{"formula": "4H-silicon carbide", "case": "silicon vacancy complexed with a vanadium-on-silicon substitution, most stable geometry for each charge state", "xc": "DD-r2SCAN", "remark": "the spin is unsure; not checked against measurements", "defect relaxation volume in charge state -2 at EF = E_VBM [Å3]": 4.8, "trace of the relaxation volume tensor for q = -2, EF at the CBM [Å3]": 3.8, "dΔE_f/dε for (001) in-plane biaxial strain (positive in tension), q = -2, εF = 0 at the VBM [meV/%]": -146, "strain derivative of the defect formation energy for uniaxial stress along [100] (tensile strain positive), charge state -2, EF at the VBM, minimum over defect orientations [meV/%]": -80, "max ∂E_form/∂ε for [100] uniaxial stress, tension positive, maximum taken over orientations, charge state q = -2, εF = VBM [meV/%]": -31}
{"formula": "fcc cobalt", "case": "Ge_Co center", "xc": "DFT-PBEsol", "remark": "the same calculation in RPBE missed its lab check", "Ω_rel [Å3]": 1.8, "slope of the defect formation energy versus biaxial strain in the (111) plane (tensile positive) [meV/%]": -38, "strain coefficient of the formation energy for uniaxial stress along [100], tension positive [meV/%]": -7}
{"formula": "vanadium disilicide (VSi2)", "sg": "P6222", "case": "diffusion of interstitial phosphorus, kick-out path (P onto the Si site, Si ejected), highest saddle for diffusion in 3D, P bonded to 5 Si and 5 V, with off-lattice host Si", "xc": "DFT-r2SCAN", "remark": "rough, from a coarse k-mesh", "Ω_rel [Å3]": 19.5}
{"formula": "monoclinic hafnia", "case": "nearest-neighbor H_i–In_Hf pair, most stable geometry for each charge state", "xc": "DFT-HSE06", "remark": "not checked against measurements", "Ω_rel at q = 0 [Å3]": 4.0, "strain derivative of the formation energy in charge state 0 under tensile biaxial strain in the (001) plane [meV/%]": -82, "formation energy change per unit tensile strain under [100] uniaxial stress, defect charge 0 [meV/%]": -35}
{"formula": "baddeleyite (zirconium dioxide)", "case": "nearest-neighbor Ti_Zr–Si_Zr pair, most stable geometry for each charge state", "xc": "DFT-r2SCAN", "remark": "not checked against measurements", "Ω_rel at q = 0 [Å3]": -2.2, "strain derivative of the formation energy in charge state 0 under tensile biaxial strain in the (001) plane [meV/%]": 239, "formation energy change per unit tensile strain under [100] uniaxial stress, defect charge 0 [meV/%]": 39}
{"formula": "diamond-cubic germanium", "sg": "Fd-3m", "case": "Hg_Ge center, most stable geometry for each charge state", "xc": "DFT-HSE06", "remark": "the spin is unsure", "Ω_rel at q = 0 [Å3]": 10.6, "strain derivative of the formation energy in charge state 0 under tensile biaxial strain in the (001) plane [meV/%]": -62, "strain sensitivity of the defect formation energy under [110] uniaxial tensile stress, signed minimum over orientations (q = 0) [meV/%]": -57, "dE_f/dε for uniaxial stress ∥ [110] (ε > 0 in tension, q = 0, max. over orientations) [meV/%]": -4}
{"formula": "wurtzite ZnO", "sg": "P63mc", "case": "Tc on Zn's site, in its lowest form at each charge", "xc": "DFT-HSE06", "remark": "not checked against measurements", "defect relaxation volume in charge state +3 at EF = E_VBM [Å3]": 17.1, "trace of the relaxation volume tensor for q = +3, EF at the CBM [Å3]": 24.9, "dΔE_f/dε for (001) in-plane biaxial strain (positive in tension), q = +3, εF = 0 at the VBM [meV/%]": -254, "strain coefficient of the formation energy for uniaxial stress along [100], tension positive, charge state q = +3, EF = VBM [meV/%]": -72}
{"formula": "bixbyite In2O3", "sg": "Ia-3", "case": "C on O's site next to Sn on In's site, in its lowest form at each charge", "xc": "DFT-HSE06", "remark": "the pair may not be bound; not checked against measurements", "defect relaxation volume in charge state +2 at EF = E_VBM [Å3]": 5.1, "trace of the relaxation volume tensor for q = +2, EF at the CBM [Å3]": 17.0}
{"formula": "diamond cubic silicon", "case": "nearest-neighbor C_i–Bi_Si pair, most stable geometry for each charge state", "xc": "DFT-HSE06", "defect relaxation volume in charge state +1 at EF = E_VBM [Å3]": 24.2, "trace of the relaxation volume tensor for q = +1, EF at the CBM [Å3]": 21.4, "lowest (most negative or least positive) strain derivative of the formation energy among defect orientations, (001) biaxial tension, charge state +1, Fermi level at the valence band maximum [meV/%]": -271, "largest (most positive) strain derivative of the formation energy among defect orientations, (001) biaxial tension, charge state +1, Fermi level at the valence band maximum [meV/%]": -18, "strain derivative of the defect formation energy for uniaxial stress along [110] (tensile strain positive), charge state +1, EF at the VBM, minimum over defect orientations [meV/%]": -147, "max ∂E_form/∂ε for [110] uniaxial stress, tension positive, maximum taken over orientations, charge state q = +1, εF = VBM [meV/%]": 31}
{"formula": "rutile tin dioxide", "sg": "P42/mnm", "case": "Bi_Sn center, most stable geometry for each charge state", "xc": "DD-r2SCAN", "remark": "not checked against measurements", "defect relaxation volume in charge state -1 at EF = E_VBM [Å3]": 15.0, "trace of the relaxation volume tensor for q = -1, EF at the CBM [Å3]": 6.4, "dΔE_f/dε for (001) in-plane biaxial strain (positive in tension), q = -1, εF = 0 at the VBM [meV/%]": -220, "strain coefficient of the formation energy for uniaxial stress along [100], tension positive, charge state q = -1, EF = VBM [meV/%]": -44}
{"formula": "cuprite copper(I) oxide", "case": "nearest-neighbor V_Cu–Na_Cu pair, most stable geometry for each charge state", "xc": "DD-r2SCAN", "remark": "not checked against measurements", "defect relaxation volume in charge state -1 at EF = E_VBM [Å3]": -7.5, "trace of the relaxation volume tensor for q = -1, EF at the CBM [Å3]": -10.8, "lowest (most negative or least positive) strain derivative of the formation energy among defect orientations, (001) biaxial tension, charge state -1, Fermi level at the valence band maximum [meV/%]": -6, "largest (most positive) strain derivative of the formation energy among defect orientations, (001) biaxial tension, charge state -1, Fermi level at the valence band maximum [meV/%]": 57, "strain derivative of the defect formation energy for uniaxial stress along [110] (tensile strain positive), charge state -1, EF at the VBM, minimum over defect orientations [meV/%]": -7, "max ∂E_form/∂ε for [110] uniaxial stress, tension positive, maximum taken over orientations, charge state q = -1, εF = VBM [meV/%]": 39}
{"formula": "alpha-aluminum oxide", "sg": "R-3c", "case": "nearest-neighbor Zn_Al–Si_Al pair, most stable geometry for each charge state", "xc": "DD-r2SCAN", "remark": "not checked against measurements", "defect relaxation volume in charge state +1 at EF = E_VBM [Å3]": 1.3, "trace of the relaxation volume tensor for q = +1, EF at the CBM [Å3]": 9.3}
{"formula": "cubic scandia", "sg": "Ia-3", "case": "nearest-neighbor V_O–Zr_Sc pair, most stable geometry for each charge state", "xc": "DFT-HSE06", "remark": "not checked against measurements", "Ω_rel at q = 0 [Å3]": 1.8}
{"formula": "low quartz (silica)", "case": "nearest-neighbor S_O–Ge_Si pair, most stable geometry for each charge state", "xc": "DFT-HSE06", "remark": "not checked against measurements", "defect relaxation volume in charge state +1 at EF = E_VBM [Å3]": 12.3, "trace of the relaxation volume tensor for q = +1, EF at the CBM [Å3]": 29.1}
{"formula": "wurtzite gallium nitride", "case": "nearest-neighbor Mn_Ga–Mg_Ga pair, most stable geometry for each charge state", "xc": "DD-r2SCAN", "remark": "not checked against measurements", "defect relaxation volume in charge state -1 at EF = E_VBM [Å3]": 4.7, "trace of the relaxation volume tensor for q = -1, EF at the CBM [Å3]": -1.4, "dΔE_f/dε for (001) in-plane biaxial strain (positive in tension), q = -1, εF = 0 at the VBM [meV/%]": -124, "strain derivative of the defect formation energy for uniaxial stress along [100] (tensile strain positive), charge state -1, EF at the VBM, minimum over defect orientations [meV/%]": -55, "max ∂E_form/∂ε for [100] uniaxial stress, tension positive, maximum taken over orientations, charge state q = -1, εF = VBM [meV/%]": -35}
{"formula": "ZB indium phosphide", "case": "nearest-neighbor Sn_In–P_In pair, most stable geometry for each charge state", "xc": "DFT-r2SCAN", "defect relaxation volume in charge state +1 at EF = E_VBM [Å3]": -9.4, "trace of the relaxation volume tensor for q = +1, EF at the CBM [Å3]": 4.3, "lowest (most negative or least positive) strain derivative of the formation energy among defect orientations, (001) biaxial tension, charge state +1, Fermi level at the valence band maximum [meV/%]": 26, "largest (most positive) strain derivative of the formation energy among defect orientations, (001) biaxial tension, charge state +1, Fermi level at the valence band maximum [meV/%]": 42, "strain derivative of the defect formation energy for uniaxial stress along [110] (tensile strain positive), charge state +1, EF at the VBM, minimum over defect orientations [meV/%]": -23, "max ∂E_form/∂ε for [110] uniaxial stress, tension positive, maximum taken over orientations, charge state q = +1, εF = VBM [meV/%]": 51}
{"formula": "AlN", "sg": "F-43m", "case": "Sc on Al's site at the intrinsic stacking fault on (111), charge 0", "xc": "r2SCAN (VASP)", "relaxation volume Ω_rel in the bulk-like region distant from the fault [Å3]": 7.7}
{"formula": "alpha-quartz germania", "case": "nearest-neighbor N_O–Hf_Ge pair, most stable geometry for each charge state", "xc": "DFT-r2SCAN", "remark": "the pair may not be bound; not checked against measurements", "Ω_rel at q = 0 [Å3]": 17.3}
{"formula": "cubic gallium antimonide", "case": "nearest-neighbor H_i–V_Ga pair, most stable geometry for each charge state", "xc": "DFT-HSE06", "remark": "not checked against measurements", "defect relaxation volume in charge state -1 at EF = E_VBM [Å3]": -11.9, "trace of the relaxation volume tensor for q = -1, EF at the CBM [Å3]": -36.4, "lowest (most negative or least positive) strain derivative of the formation energy among defect orientations, (001) biaxial tension, charge state -1, Fermi level at the valence band maximum [meV/%]": 21, "largest (most positive) strain derivative of the formation energy among defect orientations, (001) biaxial tension, charge state -1, Fermi level at the valence band maximum [meV/%]": 59, "strain derivative of the defect formation energy for uniaxial stress along [110] (tensile strain positive), charge state -1, EF at the VBM, minimum over defect orientations [meV/%]": -4, "max ∂E_form/∂ε for [110] uniaxial stress, tension positive, maximum taken over orientations, charge state q = -1, εF = VBM [meV/%]": 48}
{"formula": "zinc-blende GaP", "sg": "F-43m", "case": "Tc on Ga's site, in its lowest form at each charge", "xc": "DFT-r2SCAN", "remark": "not checked against measurements", "defect relaxation volume in charge state -1 at EF = E_VBM [Å3]": -2.3, "trace of the relaxation volume tensor for q = -1, EF at the CBM [Å3]": 0.7, "dΔE_f/dε for (001) in-plane biaxial strain (positive in tension), q = -1, εF = 0 at the VBM [meV/%]": 15, "strain derivative of the defect formation energy for uniaxial stress along [110] (tensile strain positive), charge state -1, EF at the VBM, minimum over defect orientations [meV/%]": -8, "max ∂E_form/∂ε for [110] uniaxial stress, tension positive, maximum taken over orientations, charge state q = -1, εF = VBM [meV/%]": 23}
{"formula": "titanium disilicide (TiSi2)", "sg": "Fddd", "case": "diffusion of interstitial iodine, in its equilibrium configuration I kicks out a host Si and occupies its site, at the rate-limiting transition state for 3D diffusion, I coordinated by 4 Si and 5 Ti, host Si displaced off-lattice", "xc": "DFT-r2SCAN", "remark": "rough, from a coarse k-mesh", "Ω_rel [Å3]": 37.1}
{"formula": "β-gallium(III) oxide", "sg": "C2/m", "case": "nearest-neighbor H_i–Zr_Ga pair, most stable geometry for each charge state", "xc": "DD-r2SCAN", "remark": "not checked against measurements", "Ω_rel at q = 0 [Å3]": 12.4, "strain derivative of the formation energy in charge state 0 under tensile biaxial strain in the (001) plane [meV/%]": -262, "formation energy change per unit tensile strain under [100] uniaxial stress, defect charge 0 [meV/%]": -75}
{"formula": "Ru2Al3", "sg": "I4/mmm", "case": "O at a vacancy of Ru near Ru on Al's site, replacing one 2a Al atom", "xc": "DFT-r2SCAN", "relaxation volume V_rel calculated with a supercell of 245 lattice sites [Å3]": 2.1, "nearest defect atom–Al distance [Å]": 1.79, "Bader charge on the O point-defect atom [e]": -1.93}
{"formula": "rhombohedral LAO", "case": "nearest-neighbor V_O–Ca_La pair, most stable geometry for each charge state", "xc": "DFT-r2SCAN", "remark": "rough, as the host's stress is far from linear; not checked against measurements", "defect relaxation volume in charge state +1 at EF = E_VBM [Å3]": -2.9, "trace of the relaxation volume tensor for q = +1, EF at the CBM [Å3]": -3.8, "dΔE_f/dε for (001) in-plane biaxial strain (positive in tension), q = +1, εF = 0 at the VBM [meV/%]": 55, "strain derivative of the defect formation energy for uniaxial stress along [100] (tensile strain positive), charge state +1, EF at the VBM, minimum over defect orientations [meV/%]": -14, "max ∂E_form/∂ε for [100] uniaxial stress, tension positive, maximum taken over orientations, charge state q = +1, εF = VBM [meV/%]": 26}